Computed values

intermetallic Mo<sub>2</sub>Ru<sub>5</sub>Co [#123] by GGA-PBEsol → density of states within about 0.4 eV of the Fermi energy 0.951 states/eV per atom
intermetallic Zr<sub>2</sub>Pd<sub>4</sub>ZnAl [#164], (10-10) face, film 3.7 angstroms in thickness by LDA → calculated energy gap 0.00 eV
V2Pt3S3Se7, neutral Se vacancy (site 6 of 7) in a sheet, 30-atom cell by GGA-PBEsol (remark: doubtful) → workfunction 5.27 eV
In<sub>5</sub>Al<sub>3</sub>PSb<sub>7</sub> [#6], neutral vacancy on the antimony sublattice (site 2 of 7), 32-atom supercell, referenced to the pure elements by vdW-DF2 (remark: doubtful: it includes the strain energy of another functional's geometry) → energy of formation 1.22 eV
lithium azide (LiN3) [C2/m], (010) surface, 9.9 Å film by r2SCAN+rVV10 → γ<sub>surf</sub> 0.36 J/m²
Sb2SSeTe [C2/m] by MACE-MPA-0+D3(BJ) (machine-learned potential) → compression modulus 28 GPa
ScCoH3 [Cmcm], (100) surface, 3.4 Å film by GGA-PBEsol → vertical distance between the film's topmost and bottommost nuclei 2.490 Å, minimum distance between any two atoms 1.571 Å
In<sub>6</sub>NP<sub>4</sub>As [#146], sulfur replacing phosphorus (site 2 of 2), 1 out of 8 by GGA-PBEsol → calculated energy of the lowest unoccupied state relative to the highest occupied state 0.000 eV
CaF2-type PtAl<sub>2</sub>, (311) face, film 10.7 angstroms in thickness by BEEF-vdW (remark: doubtful: it includes the strain energy of another functional's geometry) → γ<sub>surf</sub> 1.70 J/m²
Hf<sub>3</sub>ZrPt<sub>4</sub>Al<sub>2</sub>Bi<sub>2</sub> [#5] by PET-MAD-S 1.6 (machine-learned potential) → polycrystalline transverse sound velocity 1.979 km/s, Θ<sub>D</sub> (elastic) 238.8 K
CaRh6As4 [P-6m2], Zn substituting for As (9-fold site), 1 in 12 by r²SCAN → a-axis lattice constant 7.226 Å, cell parameter along the c axis 3.766 Å, average bond length at the dopant site (9 nearest neighbors) 2.553 Å, ΔV<sub>atom</sub>/V<sub>atom</sub> -0.249 %
SnGe<sub>7</sub>S<sub>2</sub>Se<sub>4</sub>Te<sub>2</sub> [#107] by GGA-PBEsol (remark: doubtful: the cell and its end members may not have kept one structure) → enthalpy of mixing ΔH<sub>mix</sub> from the P4mm end members Sn<sub>4</sub>SSe<sub>2</sub>Te and Ge<sub>4</sub>SSe<sub>2</sub>Te -2.380 meV atom⁻¹
hafnium niobium carbide (Hf<sub>4</sub>NbC<sub>5</sub>) [#12], zirconium replacing hafnium (site 1 of 2), 1 out of 12 by HSE → density of states within about 0.4 eV of the Fermi energy 0.161 states/eV per atom
AuIn2 [Fm-3m] by r²SCAN → a-axis lattice constant 6.565 Å; vs measured: a = 6.517 Å (CaF2 type)
ZnAlPS [#160], (11-20) face, film 17.2 angstroms in thickness by HISS → calculated energy gap 3.00 eV
Zr<sub>2</sub>NbCN<sub>2</sub> [#164], (11-20) face, film 9.6 angstroms in thickness by r2SCAN+SOC (remark: doubtful: it includes the strain energy of another functional's geometry) → γ<sub>surf</sub> 2.71 J/m²
Mg3PtPd [Cmcm], (010) surface, 15.9 Å film by GGA-PBEsol → γ<sub>surf</sub> 0.67 J/m²
In<sub>3</sub>AsS<sub>2</sub> [#71], neutral vacancy on the sulfur sublattice, supercell of 30 atoms by r²SCAN → avg. 1NN radial relaxation around the defect (+ outward, − inward) -0.258 Å, greatest distance moved by any host atom 0.818 Å
intermetallic Zr<sub>2</sub>RuGa<sub>8</sub> [#123], neutral vacancy on the zirconium sublattice, supercell of 44 atoms by GGA-PBEsol → density of states within about 0.4 eV of the Fermi energy 0.364 states/eV per atom
orthorhombic PtSi [#62], tin replacing platinum, 1 out of 16 by GGA-PBEsol → density of states within about 0.4 eV of the Fermi energy 0.296 states/eV per atom
intermetallic MoCo<sub>2</sub> [#63], (001) face, film 8.2 angstroms in thickness by r²SCAN (remark: doubtful: it includes the strain energy of another functional's geometry) → γ<sub>surf</sub> 2.35 J/m²
tin selenide (Sn<sub>3</sub>Se<sub>4</sub>) [#12], (001) face, film 12.4 angstroms in thickness by HISS → calculated smallest direct gap 0.481 eV
intermetallic V<sub>3</sub>Mo<sub>2</sub> [#166], neutral vacancy on the vanadium sublattice (next to 7 Mo and 7 V), supercell of 35 atoms by GGA-PBEsol → density of states within about 0.4 eV of the Fermi energy 0.956 states/eV per atom
yttrium molybdenum nitride (YMoN<sub>3</sub>) [#11], (010) face, film 7.3 angstroms in thickness by revTPSS → conduction band minimum below the vacuum level 2.79 eV
manganese boride (MnB<sub>4</sub>) [#58], (010) face, film 10.7 angstroms in thickness by r²SCAN → highest spin magnetic moment among all atomic sites 1.856 μ_B
Al<sub>5</sub>As<sub>3</sub>PSb [#8] by mTASK → orientationally averaged effective hole mass (harmonic average) 0.350 m0
potassium hafnium tantalum oxide (K<sub>2</sub>HfTaO<sub>6</sub>) [#225], rubidium replacing potassium, 1 out of 8 by r²SCAN → energy of substitution 0.36 eV
indium selenide (In<sub>8</sub>Se), (100) surface slab, ~11 Å thick, outermost In replaced by Fe by r²SCAN (remark: doubtful) → workfunction 4.29 eV
Sc3Pd2 [P4/mmm] by HSE (remark: doubtful: it includes the strain energy of another functional's geometry) → E<sub>form</sub> -0.81 eV atom⁻¹
Cu2ZnGeS2Te2 [Fmm2], Ga substituting for Ge, 1 in 4 by r²SCAN → a-axis lattice constant 7.789 Å, b-axis length 8.105 Å, cell parameter along the c axis 11.44 Å, average bond length at the dopant site (4 nearest neighbors) 2.458 Å, ΔV<sub>atom</sub>/V<sub>atom</sub> -0.327 %
Sr2Pd4ZnP3 [C222] by HSE → density of states within about 0.4 eV of the Fermi energy 0.355 states/eV per atom
intermetallic ScZnGa<sub>5</sub> [#123], neutral vacancy on the gallium sublattice (12-fold site), supercell of 28 atoms by GGA-PBEsol → density of states within about 0.4 eV of the Fermi energy 0.363 states/eV per atom